First-principles data

| crystal | symmetry | theory | remark | result |
|---|---|---|---|---|
| Pd₃₃Se₄ | R3 | r2SCAN+rVV10 | the magnetic order is undecided | net spin moment 0.09 Bohr magnetons per atom |
| Sr₃CuO₂(O₂)₂ | P2₁/c | r2SCAN+U+rVV10 | - | site magnetic moment (max.) 0.53 Bohr magnetons; Js 0.00 T; lowest energy among non-FM spin configurations, referenced to FM -99 meV per magnetic atom |